Computed values

compound  system  functional  remark  result
amorphous In-Ga-Zn-O (In:Ga:Zn = 5:1:3)  In atom (bonded to 6 O at 2.09 to 2.35 Å), defect-free, quenched sample 4  r2SCAN  such values missed their lab check, which had only other elements; a learned potential made the glass  ¹¹⁵In quadrupolar coupling constant C_Q -125 MHz; asymmetry ηQ of the quadrupole coupling tensor 0.68
amorphous In-Ga-Zn oxide (In:Ga:Zn = 10:1:1)  In atom (bonded to 5 O; 3.89 Å from the defect) at an O vacancy holding one H (charge -1; as H on metal; the missing O was bonded to 3 In and 1 Zn; nearest metals In at 1.7 Å, In at 2.0 Å, In at 2.3 Å, In at 3.5 Å and In at 3.9 Å)  LAK on r²SCAN geometries  such values missed their lab check, which had only other elements; a learned potential made the glass; it may ionize in a larger cell; metals trap two of the electrons, and in HSE06 such forms are almost never as stable as charge +1; the sign means little, as η is near 1  ¹¹⁵In quadrupolar coupling constant C_Q 121 MHz
amorphous In-Ga-Zn-O (In:Ga:Zn = 4:1:1)  In atom (with a share of the trapped electrons; neighbours O at 2.15, 2.16, 2.30, 2.37 and 2.48 Å; nearest metal In at 2.82 Å; 2.36 Å from the defect) at interstitial H (charge -1; as a hydroxyl; nearest metals In at 2.4 Å, Zn at 2.5 Å, In at 2.5 Å, In at 2.8 Å and In at 2.9 Å)  LAK on r²SCAN geometries  such values missed their lab check, which had only other elements; a learned potential made the glass; metals trap two of the electrons, and in HSE06 such forms are almost never as stable as charge +1; includes a lasting rearrangement of the glass  ¹¹⁵In quadrupolar coupling constant C_Q -283 MHz; asymmetry ηQ of the quadrupole coupling tensor 0.70
amorphous InGaZnO4 of low density (5.24 g/cm³)  In atom (bonded to 5 O; 3.69 Å from the defect) at interstitial H (charge -1; as H on metal; nearest metals Ga at 1.6 Å, Ga at 1.8 Å, Ga at 2.6 Å, Zn at 2.7 Å and Zn at 3.4 Å)  LAK on r²SCAN geometries  such values missed their lab check, which had only other elements; a learned potential made the glass; usually not the lowest form at this charge  ¹¹⁵In quadrupolar coupling constant C_Q -251 MHz
amorphous In-Ga-Zn oxide (In:Ga:Zn = 3:1:2)  In atom (bonded to 5 O at 2.06 to 2.23 Å), defect-free, quenched sample 3  LAK on r²SCAN geometries  such values missed their lab check, which had only other elements; a learned potential made the glass  ¹¹⁵In quadrupolar coupling constant C_Q 190 MHz
amorphous In-Ga-Zn-O (In:Ga:Zn = 3:1:1)  In atom (with a share of the trapped electrons; neighbours O at 2.17, 2.19, 2.22 and 2.28 Å; nearest metal In at 2.80 Å; 1.95 Å from the defect) at an O vacancy (charge 0; the missing O was bonded to 3 In; nearest metals In at 1.7 Å, In at 2.0 Å, In at 2.6 Å, Zn at 3.3 Å and In at 3.6 Å)  LAK on r²SCAN geometries  such values missed their lab check, which had only other elements; a learned potential made the glass; the sign means little, as η is near 1  ¹¹⁵In quadrupolar coupling constant C_Q -135 MHz; asymmetry ηQ of the quadrupole coupling tensor 0.83
amorphous In-Ga-Zn-O (In:Ga:Zn = 1:3:6)  In atom (bonded to 6 O at 2.07 to 2.30 Å), defect-free, quenched sample 2  r2SCAN  such values missed their lab check, which had only other elements; a learned potential made the glass  ¹¹⁵In quadrupolar coupling constant C_Q 256 MHz; asymmetry ηQ of the quadrupole coupling tensor 0.51
amorphous In-Ga-Zn-O (In:Ga:Zn = 2:1:3)  In atom (bonded to 5 O; 3.75 Å from the defect) at an O vacancy holding one H (charge -1; as H on metal; the missing O was bonded to 1 In, 2 Ga and 1 Zn; nearest metals Ga at 1.3 Å, In at 1.7 Å, Zn at 2.7 Å, Ga at 3.1 Å and Zn at 3.3 Å)  HSE06 on r²SCAN geometries  such values missed their lab check, which had only other elements; a learned potential made the glass; metals trap two of the electrons, and in HSE06 such forms are almost never as stable as charge +1  ¹¹⁵In quadrupolar coupling constant C_Q -177 MHz